Calculated properties

At the GFN1-xTB (tight binding) level, In$_{7}$P$_{5}$As$_{2}$ (C2) (C2 order with 52% unlike pairs) shows an energy relative to the C2 order with 48% unlike pairs of -1.695 meV/atom.